DFT results

According to ωB97X-D3(BJ), gaseous MnCp(C2H4)(CO)2⁺ (doublet, cation of: dicarbonyl(cyclopentadienyl)(ethylene)manganese) has a Hirshfeld charge on the Mn atom of 0.14 e, a Hirshfeld charge on the cyclopentadienyl ligand of 0.37 e, a Hirshfeld charge on the ethylene ligand of 0.23 e, a least positive Hirshfeld charge on one carbonyl ligand of 0.11 e, a most positive Hirshfeld charge on one carbonyl ligand of 0.15 e and a Hirshfeld spin population on the Mn atom of 0.99.